[r2SCAN meta-GGA] tetragonal Y2Ti2GeSi [P4mm, no. 99]: formation energy = -0.78 eV/atom
[HSE06 hybrid DFT] Sr2GeI6 [R-3m]: calculated E_gap = 2.36 eV